First-principles data

formula & symmetry & system & functional & remark & result \\
\hline
nitrogen incorporated in place of oxygen in a low-density amorphous InGaZnO4 network (mass density 5.24 g/cm³) & - & O site originally coordinated by Ga (1.91 Å), Zn (1.95 Å) and In (2.17 Å) & r²SCAN & a learned potential made the glass; not checked against measurements, and a related check on crystals missed; a single hole may be bound too weakly; one site in one model; the holes would rather be in the valence band & E_CBM - E(0/+) 1.77 eV; E(0/+) - E_VBM -0.26 eV \\
Pca2_1 Hf0.5Zr0.5O2 (001) slab in vacuum (12 cation layers) & - & polar direction c, Hf/Zr/Hf/Zr plane sequence, 1×2 slab cell, O²⁻ addition (positive face) and removal (negative face), 1 of each per 53 Å² cell & r2SCAN+rVV10 & not checked against measurements & mean cation–anion bond length in cation layer 7 (numbered from the positively polarized face) 2.140 angstrom; mean cation–anion bond length in cation layer 8 (numbered from the positively polarized face) 2.140 angstrom; mean cation–anion bond length in cation layer 9 (numbered from the positively polarized face) 2.139 angstrom; mean cation–anion bond length in cation layer 10 (numbered from the positively polarized face) 2.137 angstrom; mean cation–anion bond length in cation layer 11 (numbered from the positively polarized face) 2.133 angstrom; mean cation–anion bond length in cation layer 12 (numbered from the positively polarized face) 2.046 angstrom \\
gaseous ZnCpMe⁺ & - & doublet, rearranged, cation of: (cyclopentadienyl)(methyl)zinc & ωB97X-D3(BJ) & - & shortest Zn–C distance 1.921 angstrom \\
gaseous SnF4(NH3)⁻ & - & doublet, anion of: amminetetrafluorotin & ωB97X-D3(BJ) & - & highest F Hirshfeld spin population 0.12; net Hirshfeld spin of the NH3 fragment 0.07 \\
CaPdAl & Pbcm & r2SCAN structure, axes c < a < b & LAK + Boltzmann transport with a constant mean free path & the same calculation in r2SCAN missed its lab check; so anisotropic that a polycrystal's value can lie far from the mean & initial slope dρ_H/dB of the ordinary Hall resistivity for B ∥ a at 295 K (negative if electron-like) 0.514 ×10⁻¹⁰ m³/C; weak-field ordinary Hall coefficient at 295 K with the magnetic field along the b axis -8.52 ×10⁻¹⁰ m³/C; RH (ordinary, B → 0, B ∥ c, T = 295 K, negative if electron-like) -9.52 ×10⁻¹⁰ m³/C; ordinary ⟨RH⟩ (295 K, B → 0, orientation average) -5.84 ×10⁻¹⁰ m³/C \\
bare Ru(0001) & - & F atom (bonded to C; F-C 1.35 Å; one of 3 alike) of intact adsorbed hexafluoroacetylacetone (enol), coverage 0.99 per nm² & PBEsol ΔSCF on r2SCAN+rVV10 geometries & not checked against measurements & core-level F 1s binding-energy shift (relative to F bonded to C in gaseous Hhfac, 1.35 Å from its heavy neighbour, after adding the adsorbate-free surface's work function) -2.13 eV \\
AlAs & F-43m, No. 216 & tensile loading in the [100] direction, uniaxial stress state & r²SCAN & - & strain energy at 30% tensile strain 553.3 meV per atom; strain energy at 32.5% tensile strain 636.8 meV per atom; strain energy at 35% tensile strain 720.4 meV per atom; strain energy at 37.5% tensile strain 802.0 meV per atom \\
the aqueous equilibrium [In(NH3)4(H2O)2]³⁺ + NH3 ⇌ [In(NH3)5(H2O)]³⁺ + H2O & - & - & DLPNO-CCSD(T)/CBS//B3LYP-D4 plus ωB97M-V/SMD solvation with no outer waters & the same calculation in ωB97M-V/SMD missed its lab check; the method's mean absolute error on like measurements is 9.5 log units & log K for binding at 25 °C 4.1 \\
amorphous Ga-Zn oxide (Ga:Zn = 1:5) & - & O atom (neighbours Ga at 1.85 Å (which has 4 O), Ga at 1.89 Å (4 O), Ga at 1.97 Å (3 O); 3.5 Å from the defect) at an O vacancy holding one H (charge 0; as H on metal; the missing O was bonded to 1 Ga and 3 Zn; nearest metals Ga at 1.6 Å, Zn at 2.0 Å, Zn at 2.1 Å, Zn at 2.8 Å and Ga at 3.2 Å) & HSE06 on r2SCAN geometries & a learned potential made the glass; this form is never the stable one in HSE06 & Ns↑ − Ns↓ in the atom's PAW sphere 0.006 electrons; p contribution to the atom's net spin in its projector augmented-wave (PAW) sphere 0.033 electrons \\
diamond (C) & - & Ga_C center, net magnetization 2 μB (q = +1), 1 μB (q = 0) & HISS & such values missed their lab check & relaxation energy in charge state +1, from the equilibrium geometry of charge state 0 0.24 eV; electron–phonon coupling strength (Huang–Rhys factor) in charge state +1, from the geometry of charge state 0 3.5; ħΩ (charge +1, +1/0 configuration coordinate) 67 meV; relaxation energy in charge state 0, from the equilibrium geometry of charge state +1 0.30 eV; electron–phonon coupling strength (Huang–Rhys factor) in charge state 0, from the geometry of charge state +1 3.6; ħΩ (charge 0, +1/0 configuration coordinate) 84 meV \\
α-cristobalite SiO2(101) with 4.9 Si-H per nm² & - & etch step (*O)3SiH + H2O(g) → (*O)3Si(OH) + H2(g) (H2O replacing H), simulation box with 1.63 nm² in-plane area & RPBE//r2SCAN+rVV10 & r2SCAN+rVV10 missed its lab check on barriers & activation energy Ea with respect to the adsorbed reactant state 1.67 eV; transition-state energy minus the sum of the isolated reactant energies 1.74 eV; E(TS) − E(adsorbed products) 2.48 eV; overall energy barrier (largest increase from any state to a subsequent one, including desorption) 1.74 eV \\
rutile SnO2 & P42/mnm & Cd on Sn's site, with the pure elements as reservoirs & r2SCAN with HSE06 band edges & not checked against measurements & energy of defect formation with the Fermi level at the gap centre 5.80 eV; favored charge state for the Fermi level at the gap center -1 e \\
H interstitial at the a-SiO2/a-InGaZnO4 interface, structural model 2 & - & distance to interface 1 = 1.5 Å, in a-SiO2, CN(O) = 1 at q = +1, CN(O) = 1 at q = -1 & HSE06 & one site in one model; one charge is only metastable; includes a wider rearrangement of the stack; the H stays a proton, with its electrons on the stack's own atoms; this method missed its lab check; includes rebonding & energy of the vertical -1 → 0 charge transition level measured from the valence band edge of amorphous InGaZnO4 1.02 eV; Franck-Condon relaxation energy in charge state 0 after the vertical transition from -1 1.62 eV; total mass-weighted displacement, 0/-1 12.1 amu^½ Å \\
ferroelectric orthorhombic ZrO2 & - & P_i center & r²SCAN & the guest may have taken a host atom's site; this charge state isn't settled & Bader charge of the P atom in charge state -3 -1.34 e \\
an adlayer of CH3C on Co(0001) & - & 0.85 nm² cell & RPBE//rev-vdW-DF2 & not checked against measurements & ΔEf per adsorbate at 9.4 nm^-2 vs. CH4(g) and H2(g), mean 2.50 eV; ΔEf per adsorbate at 10.6 nm^-2 vs. CH4(g) and H2(g), mean 2.78 eV \\
hexagonal La2O3 & - & vanadium dopant on a La site & HSE06 & less sure for a partly filled d or f shell; r2SCAN misplaces the host's 4f levels; a charge may not be stable; the host's gap may be too narrow; this method missed its lab check & E(3-/2-) - E_VBM 5.04 eV; E_CBM - E(3-/2-) 0.23 eV \\